DFT results

Within r2SCAN, the H atom occupying a grain-boundary interstice in hcp Ru, asymmetric 70° boundary, (10 $\bar{6}$ $\bar{4}$ 1)/(8 $\bar{6}$ $\bar{2}$ $\bar{9}$) (site ranked 3 of 112 from the most stable by a learned potential, 0.99 solute atoms per nm²) (remark: not checked against measurements) is found to have a segregation energy from its most stable site in bulk Ru (negative if bound) of -0.36 eV.